| Compound | Space group | Case | Functional | Remark | Result | experiment |
|---|---|---|---|---|---|---|
| NbAsP | C2/m | Cl substitutional on P, 1 in 12 | PBE | doubtful: it includes the strain energy of another functional's geometry | substitution energy E$_{sub}$ 0.56 eV | - |
| Sb4SeTe5 | C2/m | (010) surface, 8.5 Å film | PBE | - | valence band maximum below the vacuum level 4.91 eV | - |
| M'-type TaYO$_4$ | - | (010) facet, 5.5 Å film | PBE | - | surface energy σ 0.53 J m-2 | - |
| delafossite InCuO$_2$ | R$\bar{3}$m | - | PBEsol | - | unit cell dimension a 3.311 Å; c 17.31 Å | a = 3.292, c = 17.388 Å (delafossite) |
| SiO$_2$ | I$\bar{4}$ | (110) facet, 18.8 Å film | MACE-MPA-0 (machine-learned potential) | doubtful | surface energy σ 1.56 J m-2 | SiO2 (amorphous, fused silica): mean surface energy 0.3 J/m² (approximate, solid-vapour) |
| GaAl$_3$Sr$_4$Ge$_4$ | P$\bar{6}$m2 | - | r²SCAN | - | density 4.326 g/cm³; ⟨d$_{NN}$⟩ 2.790 Å | - |
| CoVSi | Pnma | (010) facet, 7.0 Å film | r²SCAN | - | N(E) within ~0.2 eV of E$_F$ 1.101 states/eV per atom | - |
| Mn2PtNi9 | P4/mmm | - | MACE-MPA-0 (machine-learned potential) | - | Voigt–Reuss–Hill shear modulus 95.30 GPa; E$_{VRH}$ 245.7 GPa; elastic constant C$_{11}$ 281.2 GPa; elastic constant C$_{12}$ 154.4 GPa; elastic constant C$_{13}$ 150.4 GPa; elastic constant C$_{33}$ 272.8 GPa | - |
| PdTeSe | P3m1 | neutral Pd-on-Se antisite, 27-atom cell, from the pure elements | LDA | doubtful | ΔE$_f$ 0.50 eV | - |
| Zr$_2$CN | R$\bar{3}$m | (11$\bar{2}$0) facet, 4.9 Å film | PBE | - | surface energy σ 3.09 J m-2 | - |
| NbTaN$_2$ | Imm2 | (100) facet, 5.9 Å film | WC | doubtful: it includes the strain energy of another functional's geometry | surface energy σ 3.42 J m-2 | - |
| perovskite LuLaO$_3$ | - | (001) facet, 8.7 Å film | PBE | - | surface energy σ 1.12 J m-2 | - |
| NiCo$_3$H$_4$ | Pm$\bar{3}$m | - | vdW-DF-cx | - | net magnetization 0.42 Bohr magnetons per atom | - |
| Al$_5$Ni$_2$ | P6$_3$/mmc | - | LDA | - | N(E) within ~0.4 eV of E$_F$ 0.347 states/eV per atom | - |
| Al$_3$Zr | C2/m | - | SCAN | - | N(E) within ~0.4 eV of E$_F$ 0.248 states/eV per atom | - |
| Al$_2$In$_2$S$_5$O | C2 | (100) facet, 9.1 Å film | PBEsol | - | valence band maximum below the vacuum level 5.57 eV | - |
| BeLiAs | P4/nmm | (100) facet, 7.5 Å film | SCAN | - | electron affinity 2.66 eV | - |
| AlTi$_3$O$_6$ | R3 | - | MACE-MPA-0 (machine-learned potential) | - | elastic constant C$_{44}$ 63.72 GPa; frequency of the highest optical mode at Γ in the computed cell 612.8 cm^-1; Poisson's ratio ν$_H$ in the Hill approximation 0.370; polycrystalline longitudinal elastic wave velocity v$_l$ 8.098 km/s; transverse sound velocity v$_t$ of the polycrystalline aggregate 3.675 km/s; Debye temperature Θ$_D$ from the average sound velocity 569.5 K | - |
| Mg$_{17}$La$_2$ | R$\bar{3}$m | - | r²SCAN | - | unit cell dimension a 10.33 Å; c 15.26 Å | - |
| SnGaCu$_6$ | P$\bar{6}$m2 | - | PBEsol | - | volume 13.0 A^3/atom | - |
| 2H-WSe2 | P63/mmc | Cl substituting for Se, 1 in 16 | LDA | - | computed ε(lowest unoccupied) − ε(highest occupied) 0.000 eV | - |
| W$_2$SSe$_3$ | C2/m | sheet, 2 layers | LDA | - | electron affinity 3.84 eV | - |
| HfTiSe$_4$ | P$\bar{3}$m1 | Al substitutional on Hf, 1 in 4 | LDA | - | N(E) within ~0.4 eV of E$_F$ 0.280 states/eV per atom | - |
| ZrTiSi2 | Pmc21 | (010) surface, 10.4 Å film | RPBE | - | electron work function 3.33 eV | - |